Calculated properties

Ba$_{2}$TiTaO$_{6}$ in P4/mmm by DFT (r2SCAN) -> cell volume per atom 13.3 Å^3/atom